Computed values

* OsSi (osmium monosilicide) in Pm-3m, #221, freestanding [111]-oriented nanowire, 0.87 nm in diameter,, 24-atom Os12Si12 repeat unit, competing spin configuration, largest moment 0.1 μB, sum of moments 0.96 μB: r²SCAN relative energy per 24-atom cell (above its nonmagnetic state) -0.007 eV